Computed values

Within r2SCAN+rVV10, LaAcCuSe<sub>4</sub> [P2<sub>1</sub>/m] is found to have a nearest-neighbour Cu–Se distance of 2.38 Å, a nearest-neighbour La–Se distance of 3.00 Å and a nearest-neighbour Ac–Se distance of 3.09 Å.
Within r2SCAN meta-GGA, ordered Nb<sub>2</sub>W<sub>0.5</sub>Mo<sub>2.5</sub> [P4/mmm] is found to have a nearest-neighbour W–Mo distance of 2.75 Å and a nearest-neighbour Nb–Mo distance of 2.78 Å.
Hf<sub>2</sub>Ga [I4/mcm] was studied in r2SCAN meta-GGA, where its distance between nearest gallium atoms equals 2.63 Å and its nearest-neighbour Hf–Ga distance equals 2.85 Å.
KGdCuO3 [C2/m] was studied in r2SCAN meta-GGA, where its nearest-neighbour Cu–O distance equals 1.92 Å, its nearest-neighbour Gd–O distance equals 2.30 Å and its nearest-neighbour K–O distance equals 2.65 Å.
PtAg [Pmmn] was studied in r2SCAN meta-GGA, where its distance between nearest silver atoms equals 2.76 Å and its distance between nearest platinum atoms equals 2.76 Å.
Mg<sub>14</sub>NiFeO<sub>16</sub> [P4/mmm] was studied in r2SCAN+U, where its nearest-neighbour Mg–O distance equals 2.06 Å, its nearest-neighbour Fe–O distance equals 2.10 Å and its nearest-neighbour Ni–O distance equals 2.10 Å.
Within r2SCAN meta-GGA, ErCuSb<sub>2</sub> [P4/nmm] is found to have a nearest-neighbour Cu–Sb distance of 2.65 Å, a distance between nearest antimony atoms of 3.00 Å and a nearest-neighbour Er–Sb distance of 3.13 Å.
Within r2SCAN meta-GGA, La<sub>2</sub>ZnPtO<sub>6</sub> [C2/m] is found to have a nearest-neighbour Pt–O distance of 2.02 Å, a nearest-neighbour Zn–O distance of 2.05 Å and a nearest-neighbour La–O distance of 2.38 Å.
Within r2SCAN meta-GGA, Ti<sub>3</sub>Mo<sub>2</sub>In [P4/mmm] is found to have a nearest-neighbour Ti–Mo distance of 2.66 Å and a nearest-neighbour Ti–In distance of 2.97 Å.
Within r2SCAN meta-GGA, Nb<sub>2</sub>Co<sub>3</sub>Ir<sub>3</sub> [Pm] is found to have a nearest-neighbour Co–Ir distance of 2.57 Å, a distance between nearest iridium atoms of 2.62 Å and a nearest-neighbour Nb–Ir distance of 2.63 Å.
Within r2SCAN+rVV10, YSnSe [P4/nmm] is found to have a distance between nearest tin atoms of 2.87 Å and a nearest-neighbour Y–Se distance of 2.94 Å.
Within r2SCAN meta-GGA, CmCH [C2/m] is found to have a distance between nearest carbon atoms of 1.32 Å and a shortest Cm–H bond length of 2.30 Å.
Within r2SCAN meta-GGA, Gd<sub>3</sub>ZrO [Pm-3m] is found to have a nearest-neighbour Gd–O distance of 2.45 Å and a nearest-neighbour Gd–Zr distance of 3.47 Å.
Within r2SCAN+rVV10, BaAg2SnTe3Se [P1] is found to have a nearest-neighbour Sn–Se distance of 2.56 Å, a nearest-neighbour Ag–Se distance of 2.60 Å, a nearest-neighbour Ag–Te distance of 2.73 Å, a nearest-neighbour Sn–Te distance of 2.75 Å and a nearest-neighbour Ba–Se distance of 3.45 Å.
Within r2SCAN+U, Sr<sub>4</sub>CoNbO<sub>8</sub> [Cmmm] is found to have a nearest-neighbour Co–O distance of 1.90 Å, a nearest-neighbour Nb–O distance of 1.95 Å and a nearest-neighbour Sr–O distance of 2.46 Å.
ZrRhPdZn [I-4m2] was studied in r2SCAN meta-GGA, where its nearest-neighbour Rh–Zn distance equals 2.76 Å, its nearest-neighbour Zr–Pd distance equals 2.76 Å and its nearest-neighbour Zr–Rh distance equals 2.76 Å.